At the r2SCAN with HSE06 band edges level, a film of Co3Fe on ZrO2 (remark: a learned potential made the glass; doubtful) shows a Schottky barrier Φp of 3.621 eV.
At the r2SCAN with HSE06 band edges level, a film of crystalline Ti3ZrC4 on Al2O3 (remark: a learned potential made the glass; doubtful) shows a Schottky barrier Φp of 3.799 eV.
According to r2SCAN with HSE06 band edges, a film of Ni3Os on ZrO2 (remark: a learned potential made the glass; doubtful) has a Schottky barrier Φp of 3.515 eV.
At the r2SCAN with hybrid band edges level, Sm0.6Al0.4O1.5/4H-SiC (remark: a learned potential made the glass; 4f levels left out) shows a valence band offset (VBO, hole barrier) of 2.334 eV.
At the r2SCAN with HSE06 band edges level, a film of crystalline PtW on HfSiO4 (remark: a learned potential made the glass; doubtful) shows a Schottky barrier Φp of 3.929 eV.
At the r2SCAN with HSE06 band edges level, a film of Ti3Tc on Al2O3 (remark: a learned potential made the glass; doubtful) shows a Schottky barrier Φp of 4.60 eV.
According to r2SCAN with HSE06 band edges, largely disordered CaRu on amorphous ZrO2 with 7 O/nm² between them (remark: a learned potential made the glass; doubtful) has a Schottky barrier Φp of 4.249 eV.
At the r2SCAN with HSE06 band edges level, a film of crystalline OsZn on Al2O3 (remark: a learned potential made the glass; doubtful) shows a Schottky barrier Φp of 3.933 eV.
According to r2SCAN with HSE06 band edges, a film of largely disordered Ba on ZrO2 (remark: a learned potential made the glass; doubtful) has a Schottky barrier Φp of 4.364 eV.
At the r2SCAN+rVV10 with HSE06 band edges level, a VS2 contact to ML Bi2Se3 (remark: this method failed a lab check: a barrier's change between two contacts, against spectra) shows a Schottky barrier Φp of 0.827 eV.
At the r2SCAN with HSE06 band edges level, a film of crystalline OsTc on HfO2, with 7 O/nm² at the interface (remark: a learned potential made the glass; doubtful) shows a Schottky barrier Φp of 2.47 eV.
At the r2SCAN with hybrid band edges level, Ta0.8Ti0.2O2.06N0.23/4H-SiC (remark: a learned potential made the glass) shows a valence band offset (VBO, hole barrier) of 1.603 eV.
At the r2SCAN with HSE06 band edges level, a film of largely disordered Tc3Zr on Al2O3, with 7 O/nm² at the interface (remark: a learned potential made the glass; doubtful) shows a Schottky barrier Φp of 3.642 eV.
At the r2SCAN with hybrid band edges level, Si0.8B0.2O0.76N0.76/GaN (remark: a learned potential made the glass) shows a valence band offset (VBO, hole barrier) of 0.298 eV.
At the r2SCAN with hybrid band edges level, Mg0.5Ta0.5O1.27N0.32/4H-SiC (remark: a learned potential made the glass) shows a valence band offset (VBO, hole barrier) of 1.619 eV.
According to r2SCAN with HSE06 band edges, crystalline Ir3Ti on amorphous HfO2 with 4.5 O/nm² between them (remark: a learned potential made the glass; doubtful) has a Schottky barrier Φp of 2.987 eV.
According to r2SCAN with HSE06 band edges, largely disordered PtTl on amorphous Al2O3 (remark: a learned potential made the glass; doubtful) has a Schottky barrier Φp of 4.162 eV.
According to r2SCAN with HSE06 band edges, Pt3Ti on amorphous ZrO2 (remark: a learned potential made the glass; doubtful) has a Schottky barrier Φp of 3.249 eV.
According to r2SCAN with HSE06 band edges, Al3Re on amorphous Al2O3 (remark: a learned potential made the glass; doubtful) has a Schottky barrier Φp of 4.792 eV.
At the r2SCAN with HSE06 band edges level, a film of crystalline W3ZrN4 on Al2O3, with 7 O/nm² at the interface (remark: a learned potential made the glass; doubtful) shows a Schottky barrier Φp of 2.903 eV.
According to r2SCAN with HSE06 band edges, a film of Co3Hf on SiO2 (remark: a learned potential made the glass; doubtful) has a Schottky barrier Φp of 5.395 eV.
At the r2SCAN with HSE06 band edges level, a film of largely disordered La3Mo on Al2O3 (remark: a learned potential made the glass; doubtful) shows a Schottky barrier Φp of 5.104 eV.
According to r2SCAN with hybrid band edges, Ba0.6Hf0.4O1.4/GaN (remark: a learned potential made the glass) has a valence band offset (VBO, hole barrier) of 0.40 eV.
According to r2SCAN with HSE06 band edges, a film of largely disordered LuPt on Al2O3 (remark: a learned potential made the glass; doubtful) has a Schottky barrier Φp of 4.963 eV.
According to r2SCAN with hybrid band edges, Be2Ta2O7/4H-SiC (remark: a learned potential made the glass) has a valence band offset (VBO, hole barrier) of 2.728 eV.
According to r2SCAN with HSE06 band edges, a film of Y3Ta on ZrO2 (remark: a learned potential made the glass; doubtful) has a Schottky barrier Φp of 4.359 eV.
At the r2SCAN with HSE06 band edges level, crystalline CdNb on amorphous Al2O3 (remark: a learned potential made the glass; doubtful) shows a Schottky barrier Φp of 4.485 eV.
According to r2SCAN with hybrid band edges, Al0.9B0.1O1.5/GaN (remark: a learned potential made the glass) has a valence band offset (VBO, hole barrier) of 1.571 eV.
According to r2SCAN with HSE06 band edges, crystalline V3YN4 on amorphous Al2O3 with 7 O/nm² between them (remark: a learned potential made the glass; doubtful) has a Schottky barrier Φp of 2.974 eV.
At the r2SCAN+rVV10 with HSE06 band edges level, Pnnm NiSb2(110) on C2/c Bi2Se3O10(100) (remark: this method failed a lab check: a barrier's change between two metals on one substrate) shows a Schottky barrier Φp of 2.83 eV.
According to r2SCAN with hybrid band edges, amorphous Al0.8Sc0.2O0.91N0.39 on GaN (remark: a learned potential made the glass) has a valence band offset (VBO, hole barrier) of 0.466 eV.
According to r2SCAN with HSE06 band edges, crystalline Ni3Al on amorphous ZrO2 with 4.5 O/nm² between them (remark: a learned potential made the glass; doubtful) has a Schottky barrier Φp of 3.339 eV.